SrLaCuSTe2 [Cmcm]
functional: r2SCAN
formation energy: -1.6 eV atom⁻¹

L12 NbCo3 [Pm-3m]
functional: r2SCAN
mean atomic volume: 12 Å3/atom

fluorite-type platinum dialuminide [No. 225]
functional: HSEsol
calculated Eg: 0.0 eV
experiment: band gap = 0 eV (a metal, no gap)

hexagonal ZrPdGa [No. 194]
functional: HSE06
N(E) within ~0.4 eV of EF: 0.437 states/eV per atom

Ca2SiGeO6 [Fm-3m], 1 + 1 superlattice
functional: MACE-MPA-0 (machine-learned potential)
shear modulus (VRH average): 137.9 GPa
Young's modulus E in the Hill approximation: 329.0 GPa
polycrystalline Poisson's ratio ν (Hill average): 0.193
longitudinal wave velocity of the polycrystalline aggregate: 8.901 km/s
polycrystalline transverse sound velocity: 5.489 km/s
Debye temperature from elastic constants: 835.5 K

monoclinic In2Ag3Au3Sb2 [No. 11], SL with (m, n) = (2, 2)
functional: r2SCAN
average distance from Au to its 9 nearest neighbors: 2.914 Å
average distance from Ag to its 9 nearest neighbors: 2.944 Å

Ni3Sn [P63/mmc]
functional: r2SCAN
optical reflectivity at a wavelength of 589 nm: 60.01 %
n(589 nm): 2.319
Im(ñ) at 589 nm: 3.490
n(193 nm): 1.657
Im(ñ) at 193 nm: 1.945

orthorhombic Hf4C3S [No. 65]
functional: r2SCAN
N(E) within ~0.4 eV of EF: 0.232 states/eV per atom

monoclinic ordered Mo0.5W0.5Fe3 [No. 12], SL with (m, n) = (2, 2)
functional: PET-OMat-S (machine-learned potential)
mean atomic volume: 12 Å3/atom

orthorhombic Y2NiRh [No. 51], SL with (m, n) = (1, 1)
functional: r2SCAN
average distance from Rh to its 8 nearest neighbors: 2.799 Å

tetragonal WNi3 [No. 123]
functional: MACE-MPA-0 (machine-learned potential)
formation energy: 0.0 eV atom⁻¹

orthorhombic HgGeBiSb [No. 24], SL with (m, n) = (1, 1)
functional: OFR2
remark: doubtful: it includes the strain energy of another functional's geometry
formation energy: 0.1 eV atom⁻¹

orthorhombic ordered Hf3Sn0.5Ge0.5N [No. 38], SL with (m, n) = (1, 1)
functional: vdW-DF-C09
N(E) within ~0.4 eV of EF: 0.425 states/eV per atom

tetragonal Ta6AgAu [No. 123], SL with (m, n) = (1, 1)
functional: BEEF-vdW
mean atomic volume: 18 Å3/atom

monoclinic Cs2BiSbTe4 [No. 6], SL with (m, n) = (2, 2)
functional: DD-RSH-CAM
remark: doubtful: the step to a band edge, which was taken from another method's bands, may not hold here
calculated Eg: 1.2 eV

tetragonal DyCuOTe [No. 129]
functional: SevenNet-l3i5 (machine-learned potential)
formation energy: -1.9 eV atom⁻¹